Calculated properties

According to r2SCAN meta-GGA, Y₂RuZn (P4/mmm) has a nearest neighbours (Y–Ru) of 3.00 Å and a nearest neighbours (Y–Zn) of 3.00 Å.

According to r2SCAN meta-GGA, La3Ni2Si3 (Cmcm) has a nearest neighbours (Ni–Si) of 2.40 Å, a nearest neighbours (La–Ni) of 2.99 Å and a nearest neighbours (La–Si) of 3.02 Å.

According to r²SCAN+rVV10, Rb2SnI3Br (Immm) has a nearest neighbours (Sn–Br) of 2.86 Å, a nearest neighbours (Sn–I) of 3.03 Å and a nearest neighbours (Rb–I) of 3.59 Å.

At the r2SCAN meta-GGA level, CdRuF₆ (R3̄) shows a nearest neighbours (Ru–F) of 1.92 Å and a nearest neighbours (Cd–F) of 2.23 Å.